Calculated properties

When anti-CdI2-type silver subfluoride is calculated with DFT-PBEsol, the lattice parameter a is 2.945 angstrom and the lattice constant c is 5.740 angstrom. In the lab, it shows a = 2.989 Å (anti-CdI2 type).

We ran r2SCAN+rVV10//rev-vdW-DF2 on C49 hafnium disilicide and found that its ΔHf(298 K), harmonic approximation is -0.592 eV atom⁻¹.

When an isolated B⁰–Re⁰ atom pair (lowest state found, referenced to the free atoms) is calculated with scalar-relativistic ωB97M-V (remark: not checked against measurements; lacks spin-orbit coupling, which matters here), the E_int at R = 1.3 Å is 5.665 eV, the E_int at R = 1.4 Å is 1.751 eV, the E_int at R = 1.5 Å is -0.511 eV and the E_int at R = 1.6 Å is -1.713 eV.

We ran LAK on r2SCAN geometries on a Zn atom (bonded to 4 O; 3.35 Å from the defect) at an O vacancy holding one H (charge +1; as H on metal; the missing O was bonded to 1 In and 2 Ga; nearest metals Ga at 2.0 Å, In at 2.0 Å, Ga at 2.4 Å, Ga at 3.5 Å and Zn at 3.5 Å) in amorphous oxide with a metal composition of In:Ga:Zn = 2:3:1 (remark: such values missed their lab check; a learned potential made the glass) and found that its ⁶⁷Zn quadrupolar coupling constant C_Q is -23.4 MHz.

When a wurtzite-structured Ga₀.₆₇Sc₀.₃₃N(0001) thin film with titanium (0001) top and bottom electrodes shorted together (8 cation planes thick, ordered alloy with zigzag chains of the rarer cation, hcp Ti strained to fit the film, single domain, at the interface that the polarization points away from) is calculated with r2SCAN+rVV10 (remark: not checked against measurements; an electrode reconstructed; an interface reacted), the interfacial N–Ti contact density (N in the film, Ti in the electrode) is 56.4 per nm², the minimum d(N–Ti) across the interface (film N, electrode Ti) is 1.98 angstrom, the average N(film)–Ti(electrode) contact distance is 2.10 angstrom, the interfacial Ga–Ti contact density (Ga in the film, Ti in the electrode) is 14.1 per nm², the minimum d(Ga–Ti) across the interface (film Ga, electrode Ti) is 2.54 angstrom and the average Ga(film)–Ti(electrode) contact distance is 2.59 angstrom.

When the product complex of the gas-phase protolysis Ir(C2H4)2Cp + CH3OH → Ir(C2H4)2(CH3O) + CpH (singlet) is calculated with PBE0-D3(BJ)//ωB97X-D3(BJ) (remark: not checked against measurements), the enthalpy relative to the separated reactants at 298 K is 88.4 kJ/mol.

When an O atom (bonded to 4 In; 3.92 Å from the defect) at interstitial H (charge -1; as H on metal; nearest metals In at 1.8 Å, In at 1.8 Å, In at 3.2 Å, In at 3.3 Å and In at 3.5 Å) in amorphous oxide with a metal composition of In:Ga:Zn = 10:1:1 is calculated with DFT-r2SCAN (remark: such values missed their lab check; a learned potential made the glass; usually not the lowest form at this charge; includes a lasting rearrangement of the glass), the ¹⁷O NMR quadrupolar coupling parameter C_Q is 3.08 MHz and the asymmetry parameter of the nuclear quadrupole interaction is 0.74.

When the gas-phase dissociative electron attachment e⁻ + Si(NEtMe)(OMe)3 → Si(OMe)3⁻ + NEtMe is calculated with B2GP-PLYP-D3(BJ)//ωB97X-D3(BJ) (remark: not checked against measurements), the 0 K thermochemical limit for the reaction is 3.05 eV.

When the reaction SiH4(g) → SiH3* + H* (dissociative adsorption) at two neighbouring atoms of a step's edge (bare Si and bare Si) on otherwise H-terminated Si(001)-(2×1) with nonrebonded SB steps (in-plane supercell area 4.73 nm²) is calculated with transition-state theory on HSE06-D3(BJ)//r2SCAN+rVV10 (remark: r2SCAN+rVV10 missed its lab check on barriers; a spin crossing wasn't calculated), the log10 of the reaction rate per free site in s⁻¹ from the gas at 1 Torr and 400 °C is 3.6, the log10 of the reaction rate per free site in s⁻¹ from the gas at 1 Torr and 600 °C is 3.4, the log10 of the reaction rate per free site in s⁻¹ from the gas at 1 Torr and 800 °C is 3.4, the log10 of the reaction rate per free site in s⁻¹ from the gas at 1 Torr and 1000 °C is 3.4, the log k (base 10, s⁻¹) referenced to the adsorbed state, T = 400 °C is 9.9 and the log k (base 10, s⁻¹) referenced to the adsorbed state, T = 600 °C is 10.1.

We ran DFT-r2SCAN on an O atom (bonded to 1 Ga and 2 Zn; 2.93 Å from the defect) at interstitial H (charge -1; as a hydroxyl; nearest metals Ga at 2.4 Å, Zn at 2.5 Å, Zn at 2.5 Å, Zn at 2.6 Å and Zn at 3.0 Å) in a-GaZnO (Ga:Zn = 1:5) (remark: such values missed their lab check; a learned potential made the glass; it may ionize in a larger cell; metals trap two of the electrons, and in HSE06 such forms are almost never as stable as charge +1; includes a lasting rearrangement of the glass) and found that its ¹⁷O NMR quadrupolar coupling parameter C_Q is 3.91 MHz and its asymmetry parameter of the nuclear quadrupole interaction is 0.26.

When a Cl atom (bonded to Si, and to In of the surface) of intact adsorbed Si2Cl6 on clean amorphous InGaZnO₄ (θ = 0.86 nm⁻²) is calculated with r2SCAN ΔSCF on r2SCAN+rVV10 geometries (remark: its lab check passed, but had no case like this; one small patch, and a learned potential made the glass; at best metastable, as a reacted form is lower), the Cl 2p3/2 core ionization energy (relative to the vacuum level of the surface with no adsorbate, calibrated using one experimental peak) is 205.83 eV.

When an ordered alloy with B substituting for 1 of 8 Al atoms in aluminum nitride (space group P6₃mc) (wurtzite-type, uncharged Al₇BN₈ cell in space group P3m1, [0001] tensile loading with all other stresses relaxed to zero) is calculated with DFT-r2SCAN (remark: on a k-mesh that may miss the band edges), the theoretical HOMO–LUMO gap under 8.1% tensile strain (zero if the dopant introduces carriers) is 4.15 eV and the theoretical HOMO–LUMO gap under 8.8% tensile strain (zero if the dopant introduces carriers) is 4.11 eV.

When a nitrogen-site vacancy in β-silicon nitride (space group P6₃/m) (charge 0, spin 1/2, on the N site with 3 Si at a mean 1.73 Å, about Cs symmetry, nucleus: N with 3 Si at 1.73 to 1.74 Å, 1.74 Å from the atom with the most spin, mean of 2 alike) is calculated with DD-PBE0 on HSE06 geometries, the a_iso(¹⁴N) is 17.8 MHz, the ¹⁴N dipolar HFCC A_dip (A∥ = A_iso + 2A_dip) is 2.27 MHz, the quadrupolar coupling constant CQ for nitrogen-14 is -2.29 MHz and the spin density integrated over the atom's Voronoi cell is 0.046 electrons.

We ran ωB97M-V/SMD//B3LYP-D4 on the first transition state in the aqueous cleavage of the B-N bond of B(OH)2-NHB(NH2)2 (a cluster model of boron nitride) by H3PO4 (3 further explicit waters, etchant at 1 mol/L, associative path; at this point: B-O forms) and found that its Wiberg index of the scissile B–N bond to the leaving group is 0.88, its q_IAO(central B) is 0.85 e, its leaving-nitrogen IAO charge is -0.85 e and its WBI of the forming B–O bond is 0.34.

We ran PBE0-D3(BJ)//ωB97X-D3(BJ) on the reactant complex (RC) for the abstraction GaF₃(g) + CH₃(g) → GaF₂(g) + CH₃F(g) (in the doublet electronic state) (remark: not checked against measurements) and found that its enthalpy relative to the separated reactants at 298 K is -50.9 kJ/mol.

We ran HSE06 on r2SCAN+rVV10 geometries on wurtzite-type GaN with zinc substituted on 8.33% and titanium on 8.33% of the cation sites (zero stress, one Ga₄₀Zn₄Ti₄N₄₈ SQS supercell, coherent switching path through the planar layered-hexagonal structure) and found that its theoretical VBM–CBM gap (at the transition state) is 2.75 eV.

When the Si primary knock-on atom (PKA) in hexagonal silicon carbide (space group P6₃mc) (4H polytype, PKA on one of the inequivalent sites with 4 C nearest neighbors, 192-atom supercell at 0 K, recoil away from a bonded neighbor about 3° off that bond axis, 69° from the closest bond direction, 69° from the c axis, impact parameter 1.6 Å with the C atom 3.2 Å ahead, single trajectory at a PKA energy of 24.8 eV) is calculated with DFT-r2SCAN (remark: not checked against measurements), the excess potential energy ΔE_pot over the pristine lattice at the trajectory's highest-energy snapshot is 21.68 eV.

We ran DFT-r2SCAN on Cu-for-Ni substitution at the coincidence-site-lattice interface of NiAl(110) with O-terminated α-quartz SiO₂(0001) (solute on the most compressed Ni site, one per 1.74 nm², 15:8 cell match, 30° rotation, SiO₂ strain 2.9% and 0.8%) (remark: not checked against measurements; an idealized interface, with no sites tried inside the SiO2; the partner has distorted) and found that its ΔE_seg from a substitutional site in bulk NiAl (negative = attractive) is -0.13 eV.

We ran r2SCAN-D4//ωB97X-D3(BJ) on electron-impact cracking of SiF₂(OH)₂ gas to SiF₂(OH)⁺ + OH + 2e⁻ (remark: not checked against measurements) and found that its 0 K thermochemical limit for the reaction is 14.03 eV.

We ran DFT-r2SCAN on a Zn atom (bonded to 4 O; 3.01 Å from the defect) at interstitial H (charge +1; as a hydroxyl; nearest metals Zn at 2.5 Å, In at 2.6 Å, In at 2.6 Å, Zn at 2.6 Å and Zn at 2.9 Å) in a-InZnO (In:Zn = 1:1) (remark: such values missed their lab check; a learned potential made the glass; includes a lasting rearrangement of the glass) and found that its ⁶⁷Zn quadrupolar coupling constant C_Q is 31.9 MHz and its asymmetry parameter of the nuclear quadrupole interaction is 0.30.

We ran PBEsol + Boltzmann transport with a constant mean free path on tetragonal Mg₂Ir₅AlB₂ (space group P4/mbm) (at the r2SCAN equilibrium geometry) (remark: not checked against measurements) and found that its transverse orbital magnetoresistance Δρ/ρ at Bλ = 100 T nm (averaged over three axes) is 4.8 %, its transverse orbital magnetoresistance Δρ/ρ at Bλ = 1000 T nm (averaged over three axes) is 100 %, its three-axis-averaged longitudinal orbital magnetoresistance at Bλ = 100 T·nm is 2.7 % and its three-axis-averaged longitudinal orbital magnetoresistance at Bλ = 1000 T·nm is 52 %.

When the initial complex formed between TaCl₅ and H₂O₂ in the gas phase before protolytic cleavage to Ta(OOH)Cl₄ and HCl (singlet state) is calculated with r2SCAN-D4//ωB97X-D3(BJ) (remark: not checked against measurements), the enthalpy relative to the separated reactants at 298 K is -67.9 kJ/mol.

When Ru(CH2CHCH2)2(cod) adsorbed on Ru(0001) (cod: 1,5-cyclooctadiene) is calculated with optB88-vdW//rev-vdW-DF2 (remark: the same calculation in rev-vdW-DF2 missed its lab check on binding energies), the adsorption free energy in the harmonic approximation at 200 °C and 10 Pa is -0.20 eV, the adsorption free energy in the harmonic approximation at 300 °C and 10 Pa is 0.08 eV and the adsorption free energy in the harmonic approximation at 400 °C and 10 Pa is 0.35 eV.

When the reaction [C5H7O2]* + Hf(OtBu)4 → OtBu* + [C5H7O2]Hf(OtBu)3* (Hf(OtBu)4 = tetrakis(tert-butoxo)hafnium) at a full inhibitor layer of acetylacetone (enol) (bound by Hacac + OH* → C5H7O2* + H2O; 3.3 per nm²) on amorphous HfO₂ with 6.7×10¹⁴ OH/cm² (at a gas pressure of 10 Pa, in a 1.19 nm² simulation cell) is calculated with transition-state theory on rev-vdW-DF2//r2SCAN+rVV10 (remark: not checked against measurements; a higher saddle may lie on the way; an unconfirmed saddle; one patch of a glass that a learned potential made; with estimated vibrations), the log10 of the reaction probability per surface collision at 250 °C is -39.1.